TeZn (F4̄3m), Mg substitutional on Zn (MgZn), neutral; HSE06 (partly with r2SCAN force constants) + T-matrix and Boltzmann transport (remark: the same calculation in r2SCAN missed its lab check; the change in the bonds probably reaches beyond the atoms calculated); lattice thermal conductivity at room temperature for a defect concentration of 1 × 10¹⁷ cm⁻³ 17.9 W m-1 K-1; κph (T = 300 K, n_def = 1 × 10¹⁸ cm⁻³) 17.9 W m-1 K-1; lattice heat conductivity for 1 × 10¹⁹ defects per cubic centimeter at room temperature 17.7 W m-1 K-1; lattice thermal conductivity at room temperature for a defect concentration of 1 × 10²⁰ cm⁻³ 16.1 W m-1 K-1; lattice thermal conductivity at room temperature for a defect concentration of 1 × 10²¹ cm⁻³ 9.72 W m-1 K-1
diamond (C), substitutional Ir impurity (IrC), charge -1, no free-carrier scattering; HSE06 (partly with r2SCAN force constants) + T-matrix and Boltzmann transport (remark: the same calculation in r2SCAN missed its lab check on dopants that give free carriers; from a small supercell, whose images affect the defect strongly; the force constants are rough); lattice thermal conductivity at room temperature for a defect concentration of 1 × 10¹⁷ cm⁻³ 2560 W m-1 K-1; κph (T = 300 K, n_def = 1 × 10¹⁸ cm⁻³) 2300 W m-1 K-1; lattice heat conductivity for 1 × 10¹⁹ defects per cubic centimeter at room temperature 1370 W m-1 K-1; lattice thermal conductivity at room temperature for a defect concentration of 1 × 10²⁰ cm⁻³ 381 W m-1 K-1
GaInO₄Zn (R3m), Sr substitutional on Ga (SrGa), ordered model, charge -1, no free-carrier scattering, averaged over directions; HSE06 (partly with r2SCAN force constants) + T-matrix and Boltzmann transport (remark: the same calculation in r2SCAN missed its lab check on dopants that give free carriers; the defect's scattering is probably a little low; the real, disordered material conducts heat much less well); lattice thermal conductivity at room temperature for a defect concentration of 1 × 10¹⁷ cm⁻³ 24.6 W m-1 K-1; κph (T = 300 K, n_def = 1 × 10¹⁸ cm⁻³) 24.5 W m-1 K-1; lattice heat conductivity for 1 × 10¹⁹ defects per cubic centimeter at room temperature 23.4 W m-1 K-1; lattice thermal conductivity at room temperature for a defect concentration of 1 × 10²⁰ cm⁻³ 19.1 W m-1 K-1; lattice thermal conductivity at room temperature for a defect concentration of 1 × 10²¹ cm⁻³ 11.3 W m-1 K-1
wurtzite GaN (P63mc), interstitial B, charge +1, no free-carrier scattering, 1e20 defects/cm³; PBEsol (partly with r2SCAN force constants) + T-matrix and Boltzmann transport (remark: the same calculation in r2SCAN missed its lab check on dopants that give free carriers; the defect's scattering is probably a little low); κ_lat perpendicular to c at room temperature 113 W m-1 K-1; lattice thermal conductivity along the c axis at room temperature 106 W m-1 K-1
α-Al2O3 (R-3c), Zr on Al's site, neutral, 1 unpaired electron, 1e20 defects/cm³, averaged over directions; PBEsol (partly with r2SCAN force constants) + T-matrix and Boltzmann transport (remark: the same calculation in r2SCAN missed its lab check; leaves out scattering by the defect's spin or reorientation; sensitive to a small gap between the defect's levels); lattice thermal conductivity κL at room temperature for a boundary mean free path of 20 nm 10.2 W m-1 K-1; lattice thermal conductivity κL at room temperature for a boundary mean free path of 100 nm 15.1 W m-1 K-1; lattice thermal conductivity κL at room temperature for a boundary mean free path of 1000 nm 21.1 W m-1 K-1
beta-N₄Si₃ (P6₃/m), H substitutional on N (HN), 2c (on the threefold axis) N site, charge -2, H relaxed off the site, like an interstitial beside a vacancy, no free-carrier scattering, 1e20 defects/cm³; HSE06 (partly with r2SCAN force constants) + T-matrix and Boltzmann transport (remark: the same calculation in r2SCAN missed its lab check on dopants that give free carriers; the defect's scattering is probably a little low; this method makes the pure crystal's conductivity far too high; rough, as an atom is too loosely held to be harmonic); κ_lat perpendicular to c at room temperature 73.3 W m-1 K-1; lattice thermal conductivity along the c axis at room temperature 138 W m-1 K-1
wurtzite AlN, Fe interstitial (Feᵢ), charge +3, 1 unpaired electron, no free-carrier scattering, 1e20 defects/cm³, averaged over directions; r2SCAN + T-matrix and Boltzmann transport (remark: this method missed its lab check on dopants that give free carriers; the defect's scattering is probably a little low; leaves out scattering by the defect's spin or reorientation); lattice thermal conductivity κL at room temperature for a boundary mean free path of 20 nm 25.5 W m-1 K-1; lattice thermal conductivity κL at room temperature for a boundary mean free path of 100 nm 50.5 W m-1 K-1; lattice thermal conductivity κL at room temperature for a boundary mean free path of 1000 nm 90.0 W m-1 K-1
zinc-blende AlAs (F-43m), B on As's site, neutral, 2 unpaired electrons, 1e20 defects/cm³; r2SCAN + T-matrix and Boltzmann transport (remark: this method missed its lab check; leaves out scattering by the defect's spin or reorientation; rough, as its electronic state depends on the k-points; sensitive to a small gap between the defect's levels); phonon thermal conductivity at room temperature with the defect's mass mismatch but unchanged force constants 58.2 W m-1 K-1; κL (300 K, defect IFC perturbation only) 22.4 W m-1 K-1
c-BP, Ta interstitial (Taᵢ), charge +1, no free-carrier scattering; HSE06 (partly with r2SCAN force constants) + T-matrix and Boltzmann transport (remark: the same calculation in r2SCAN missed its lab check on dopants that give free carriers; from a small supercell, whose images affect the defect strongly); lattice thermal conductivity at room temperature for a defect concentration of 1 × 10¹⁷ cm⁻³ 523 W m-1 K-1; κph (T = 300 K, n_def = 1 × 10¹⁸ cm⁻³) 447 W m-1 K-1; lattice heat conductivity for 1 × 10¹⁹ defects per cubic centimeter at room temperature 248 W m-1 K-1; lattice thermal conductivity at room temperature for a defect concentration of 1 × 10²⁰ cm⁻³ 78.0 W m-1 K-1
cubic AlSb, O substitutional on Sb (OSb), charge +1, O relaxed off the site, no free-carrier scattering; r2SCAN + T-matrix and Boltzmann transport (remark: this method missed its lab check on dopants that give free carriers; the defect's scattering is probably a little low; rough, as it's largely extrapolated to long waves); lattice thermal conductivity at room temperature for a defect concentration of 1 × 10²¹ cm⁻³ 4.52 W m-1 K-1
zinc-blende AlP, B substitutional on P (BP), neutral, 2 unpaired electrons, 1e20 defects/cm³; PBEsol (partly with r2SCAN force constants) + T-matrix and Boltzmann transport (remark: the same calculation in r2SCAN missed its lab check; leaves out scattering by the defect's spin or reorientation; rough, as its electronic state depends on the k-points); phonon thermal conductivity at room temperature with the defect's mass mismatch but unchanged force constants 73.3 W m-1 K-1; κL (300 K, defect IFC perturbation only) 35.7 W m-1 K-1
bixbyite In₂O₃, C interstitial (Cᵢ), charge +4, no free-carrier scattering; r2SCAN + T-matrix and Boltzmann transport (remark: this method missed its lab check on dopants that give free carriers; the defect's scattering is probably a little low); lattice thermal conductivity at room temperature for a defect concentration of 1 × 10¹⁷ cm⁻³ 13.4 W m-1 K-1; κph (T = 300 K, n_def = 1 × 10¹⁸ cm⁻³) 13.3 W m-1 K-1; lattice heat conductivity for 1 × 10¹⁹ defects per cubic centimeter at room temperature 12.4 W m-1 K-1; lattice thermal conductivity at room temperature for a defect concentration of 1 × 10²⁰ cm⁻³ 8.67 W m-1 K-1
beta-Ga2O3 (C2/m), interstitial Zn, charge +2, no free-carrier scattering, 1e20 defects/cm³, averaged over directions; r2SCAN + T-matrix and Boltzmann transport (remark: this method missed its lab check on dopants that give free carriers; the defect's scattering is probably a little low); lattice thermal conductivity at room temperature with defect scattering from force-constant changes only (defect mass neglected) 13.9 W m-1 K-1
zinc-blende ZnSe (F-43m), P on Se's site, charge -1, no free-carrier scattering, 1e20 defects/cm³; r2SCAN + T-matrix and Boltzmann transport (remark: this method missed its lab check on dopants that give free carriers; the defect's scattering is probably a little low); κL (300 K, defect IFC perturbation only) 17.0 W m-1 K-1
zinc-blende GaSb (F-43m), interstitial H, charge -1, no free-carrier scattering; r2SCAN + T-matrix and Boltzmann transport (remark: this method missed its lab check on dopants that give free carriers; the defect's scattering is probably a little low); lattice thermal conductivity at room temperature for a defect concentration of 1 × 10¹⁷ cm⁻³ 36.2 W m-1 K-1; κph (T = 300 K, n_def = 1 × 10¹⁸ cm⁻³) 35.6 W m-1 K-1; lattice heat conductivity for 1 × 10¹⁹ defects per cubic centimeter at room temperature 31.4 W m-1 K-1; lattice thermal conductivity at room temperature for a defect concentration of 1 × 10²⁰ cm⁻³ 18.0 W m-1 K-1; lattice thermal conductivity at room temperature for a defect concentration of 1 × 10²¹ cm⁻³ 6.98 W m-1 K-1
zinc-blende InAs (F-43m), Mo on In's site, charge +1, 2 unpaired electrons, no free-carrier scattering, 1e20 defects/cm³; HSE06 (partly with r2SCAN force constants) + T-matrix and Boltzmann transport (remark: the same calculation in r2SCAN missed its lab check on dopants that give free carriers; the defect's scattering is probably a little low; leaves out scattering by the defect's spin or reorientation); lattice thermal conductivity κL at room temperature for a boundary mean free path of 20 nm 3.03 W m-1 K-1; lattice thermal conductivity κL at room temperature for a boundary mean free path of 100 nm 6.58 W m-1 K-1; lattice thermal conductivity κL at room temperature for a boundary mean free path of 1000 nm 13.4 W m-1 K-1